optB86b-vdW gives tungsten diphosphide (space group Pa-3) (remark: doubtful: it includes the strain energy of another functional's geometry) a relative energy E_rel (reference: C2/m structure) of 767.6 meV per atom.
PET-OMat-S (machine-learned potential) gives a 2D slab of HfPt3Se8 (biaxially strained in plane by +2.4%) a ΔE vs. the undeformed cell of 9.720 meV per atom and an avg. in-plane σ2D (tension > 0) of 1.582 N/m.
In experiments on unstrained TiO2 (anatase, I41/amd), the hole mass is 0.8 m_e (298 K). DFT-PBEsol predicts that titanium dioxide (space group Fd-3m) (under biaxial strain of +2.4% in the (001) plane, other dimensions fixed) (remark: doubtful) has a hole conductivity effective mass (directional harmonic mean) of 1.301 mₑ.
DFT-r2SCAN predicts that RuVCN (space group P3m1) (using the RuMoCN cell parameters) has an average nearest-neighbor distance of 2.059 angstrom and an average distance from the V site to its 6 nearest neighbors of 2.125 angstrom.